First-principles data

| formula | system | method | remark | result |
|---|---|---|---|---|
| reaction Al(iPr-amd)(CH3)2* → Al(CH3)2* + iPr-amd* on Cu(111) | iPr-amd: N,N'-diisopropylacetamidinate | optB88-vdW//rev-vdW-DF2 | this method puts whole depositions too far uphill | reaction energy relative to isolated adsorbed species, without coadsorbate interactions 0.86 eV |
| N loss from TiNBr3* to give TiBr3* and N* on N/Ti-terminated TiN(100) | - | RPBE//rev-vdW-DF2 | this method puts whole depositions too far uphill | reaction energy relative to isolated adsorbed species, without coadsorbate interactions 2.46 eV |
| β-Si3N4(0001) with 6.0 OH and 6.0 NH per nm², carrying the product of Ru(dmbd)(CO)3 → Ru(dmbd)(CO)2* + CO | reaction Ru(dmbd)(CO)2* + H2 → Ru(dmbd)(CO)2(H2) (which leaves the surface), 1.50 nm² cell | rev-vdW-DF2//r2SCAN+rVV10 | not checked against measurements; the slab has a lower form | final-state energy with products adsorbed, relative to reactants at infinite separation -0.20 eV; ΔEr for non-interacting reactants going to non-interacting products 0.25 eV; gaseous product desorption energy 0.46 eV |
| the reaction RuO(OH)* → RuO* + OH* on Ru(0001) | - | RPBE//rev-vdW-DF2 | this method puts whole depositions too far uphill | reaction energy relative to isolated adsorbed species, without coadsorbate interactions 0.14 eV |
| the reaction Rh(C2H4)F5* → RhF5* + C2H4* on Rh(111) | - | RPBE//rev-vdW-DF2 | this method puts whole depositions too far uphill | reaction energy relative to isolated adsorbed species, without coadsorbate interactions 0.09 eV |
| the reaction BC* → B* + C* on Mo(321) | - | optB88-vdW//rev-vdW-DF2 | not checked against measurements | reaction energy relative to isolated adsorbed species, without coadsorbate interactions 0.55 eV |
| (2×1) Si(100) with F on every dimer atom, one each | etch step (*Si)2(*SiF)SiF → the surface without it + SiF2(g) (SiF2 leaving, with its neighbour's F), 1.18 nm² cell | RPBE//r2SCAN+rVV10 | not checked against measurements | ΔE of reaction to fully separated products, at the best site located 3.72 eV |
| amorphous SiO2 with 4.1 OH per nm² | reaction O-H* + MoCl5 → O-MoCl4* + HCl at a full inhibitor layer of butanoic acid (bound by nPrCOOH + OH* → C4H7O2* + H2O; 3.4 per nm²), 1.45 nm² cell | rev-vdW-DF2//r2SCAN+rVV10 | not checked against measurements; one patch of a glass that a learned potential made; the separated products may be too high; the slab has a lower form | ΔEr for non-interacting reactants going to non-interacting products 1.47 eV |
| bromine transfer from adsorbed SiBrCl to the Si-terminated (10-11) surface of hexagonal MoSi2 to form adsorbed SiCl | - | optB88-vdW//rev-vdW-DF2 | not checked against measurements; the surface itself rearranges | reaction energy relative to isolated adsorbed species, without coadsorbate interactions -0.43 eV |
| the reaction cyclo[C(CH2CH3)CH2CH2CH2CH2]* → cyclo[C(CH2CH3)CH2CH2CH2CH]* + H* on Si-terminated CoSi2(111) | - | RPBE//rev-vdW-DF2 | not checked against measurements | reaction energy relative to isolated adsorbed species, without coadsorbate interactions 0.13 eV |
| Ir(111) with 1.0 Cl per nm² on its terrace | etch step *IrCl3 + *Cl → IrCl4(g) (the Ir is an adatom, and takes Cl from the terrace), 1.02 nm² cell | RPBE//r2SCAN+rVV10 | not checked against measurements; the open-shell product is less sure | reaction energy with the separated products as the final state 2.68 eV; energy change on desorption of the gaseous product 2.42 eV |
| methylated silica glass (SiCOH) with three Si atoms for every two methyl groups (simulation cell Si27C18O45H54) | reaction Si-CH3 + H2 → Si-H + CH4 of one molecule with one Si-CH3 bond, at one 1.83 Å bond picked as typical, with the attacked Si bonded to 3 O and 1 C, and the leaving C to 3 H and 1 Si at angles of 109°, 111° and 112° to the bond | rev-vdW-DF2 on r2SCAN+rVV10 geometries | the same calculation in r2SCAN+rVV10 missed its lab check on reaction energies; the glass is a bond-switching model | energy of reaction (referenced to the free gas and pristine glass, with the byproduct desorbed to the gas phase, negative when favorable) -0.07 eV |
| the reaction CH3CH(CH3)NCHCH* → CH3C(CH3)NCHCH* + H* on Si-terminated NiSi2(111) | - | optB88-vdW//rev-vdW-DF2 | not checked against measurements | reaction energy relative to isolated adsorbed species, without coadsorbate interactions 0.83 eV |
| Al–Cl bond cleavage in Al(CH3CH(CH3)O)Cl* to give Al(CH3CH(CH3)O)* + Cl* on Al-terminated γ-TiAl(110) | - | RPBE//rev-vdW-DF2 | this method puts whole depositions too far uphill | reaction energy relative to isolated adsorbed species, without coadsorbate interactions 0.65 eV |
| the reaction Ni(CH3NC(CH3)NCH2)* → Ni* + CH3NC(CH3)NCH2* on Ni(111) | - | r2SCAN+rVV10//rev-vdW-DF2 | this method puts whole depositions too far uphill | reaction energy relative to isolated adsorbed species, without coadsorbate interactions 0.16 eV |
| glassy La2O3 | reaction La-O + HF → La-F + H-O of one molecule with one La-O bond, at one 2.36 Å bond picked for a low transition state, with the attacked La bonded to 6 O, and the leaving O to 3 La at angles of 106° and 106° to the bond | rev-vdW-DF2 on r2SCAN+rVV10 geometries | the same calculation in r2SCAN+rVV10 missed its lab check on reaction energies; a learned potential made the glass; other bonds change too; the search is unsure in glasses with a metal; the molecule falls apart with no barrier; the attacked bond doesn't fully break | product-state energy with the free molecule plus empty glass as the zero of energy (negative = more stable) -2.33 eV |
| surface dissociation step AlHI* + * → AlH* + I* on Al/Sc-terminated Al3Sc(111) | - | rev-vdW-DF2 | this method puts whole depositions too far uphill | reaction energy relative to isolated adsorbed species, without coadsorbate interactions -0.14 eV |
| CHNH* -> HCN* + H* on IrSi(011) with Si termination, in the b < a < c setting | - | optB88-vdW//rev-vdW-DF2 | not checked against measurements | reaction energy relative to isolated adsorbed species, without coadsorbate interactions 0.78 eV |
| dissociation step *Al(CH3)2 → *Al(CH3) + *CH3 on the (110) facet of NiAl terminated by both Al and Ni | - | rev-vdW-DF2 | this method puts whole depositions too far uphill | reaction energy relative to isolated adsorbed species, without coadsorbate interactions 0.25 eV |
| surface dissociation step AlFI2* + * → AlFI* + I* on Al/Co-terminated CoAl(110) | - | RPBE//rev-vdW-DF2 | this method puts whole depositions too far uphill; an adsorbate has partly split; a bond is so stretched that an adsorbate may be little more than its pieces | reaction energy relative to isolated adsorbed species, without coadsorbate interactions -0.49 eV |
| the reaction CH3NH2* → CH3* + NH2* on W(110) | - | rev-vdW-DF2 | not checked against measurements | reaction energy relative to isolated adsorbed species, without coadsorbate interactions -1.26 eV |
| the reaction NiCl2* + SiI3* → NiCl* + SiClI3* on Ni-terminated δ-Ni2Si(100) (axes b < a < c) | - | RPBE//rev-vdW-DF2 | this method puts whole depositions too far uphill | reaction energy relative to isolated adsorbed species, without coadsorbate interactions 1.16 eV |
| amorphous organosilicate dielectric (SiCOH) with a CH2 bridge fraction of 0.25 (model composition Si32C16O48H32) | reaction Si-C + H2O → Si-OH + H-C of one molecule with one Si-C bond, at one 1.86 Å bond picked as typical, with the attacked Si bonded to 2 O and 2 C, and the leaving C to 2 H and 2 Si at angles of 108°, 110° and 118° to the bond | rev-vdW-DF2 on r2SCAN+rVV10 geometries | the same calculation in r2SCAN+rVV10 missed its lab check on reaction energies; the glass is a bond-switching model | product-state energy with the free molecule plus empty glass as the zero of energy (negative = more stable) -0.27 eV |
| *AlH(CH3)2 + *TiF4 → *AlH(CH3)2F + *TiF3 on Al-terminated Al3Ti(110) | - | r2SCAN+rVV10//rev-vdW-DF2 | this method puts whole depositions too far uphill; may include the slab's own magnetism | reaction energy relative to isolated adsorbed species, without coadsorbate interactions 0.55 eV |
| F-terminated α-Al2O3(0001) (15.3 F/nm²) | ligand transfer F* + Al(CH3)3 → CH3* + AlF(CH3)2, which hands CH3 to a top Al atom (originally bonded to 3 O and 3 F), 1.37 nm² cell | ωB97M-V//r2SCAN+rVV10 | not checked against measurements; a surface atom is also pulled from its site; the product has a lower form | energy change of reaction, separated reactants to products after desorption 2.04 eV; energy change on desorption of the gaseous product 1.80 eV |
| surface dissociation step AlCl2F* + * → AlCl2* + F* on Al/Ir-terminated IrAl(110) | - | r2SCAN+rVV10//rev-vdW-DF2 | this method puts whole depositions too far uphill | reaction energy relative to isolated adsorbed species, without coadsorbate interactions 0.94 eV |
| otherwise H-covered Si(001)-2×1 | reaction Cl* + H* → HCl(g) (recombinative desorption) at neighbouring atoms of two dimers in one row (Si-Cl and Sn-H), 2.36 nm² cell | HSE06-D3(BJ)//r2SCAN+rVV10 | not checked against measurements | energy change of reaction, final state = separated products 2.55 eV; ΔEr to the adsorbed product state, prior to desorption 2.19 eV; ΔE_des of the gaseous product 0.36 eV |
| the reaction Ru(C2H4)Cl(CO)3* → RuCl(CO)3* + C2H4* on Al-terminated RuAl(100) | - | r2SCAN+rVV10//rev-vdW-DF2 | this method puts whole depositions too far uphill | reaction energy relative to isolated adsorbed species, without coadsorbate interactions -0.63 eV |
| reaction step Ta(NH3)I2(ad) → Ta(NH2)(HI)I(ad) over ε-TaN(10-11) with nitrogen termination | - | optB88-vdW//rev-vdW-DF2 | this method puts whole depositions too far uphill | reaction energy relative to isolated adsorbed species, without coadsorbate interactions 1.33 eV |
| the reaction CH3O* → HCHO* + H* on Mo/N-terminated β-Mo2N(001) | - | optB88-vdW//rev-vdW-DF2 | not checked against measurements | reaction energy relative to isolated adsorbed species, without coadsorbate interactions -0.25 eV |
| dissociation step *Rh(C2H4)(CO)2 → *Rh(CO)2 + *C2H4 on the (110) facet of RhAl terminated by both Al and Rh | - | RPBE//rev-vdW-DF2 | this method puts whole depositions too far uphill | reaction energy relative to isolated adsorbed species, without coadsorbate interactions -0.10 eV |
| AlCl2_ads → AlCl_ads + Cl_ads on aluminum-terminated Al3Ta(110) | - | r2SCAN+rVV10//rev-vdW-DF2 | this method puts whole depositions too far uphill | reaction energy relative to isolated adsorbed species, without coadsorbate interactions 0.61 eV |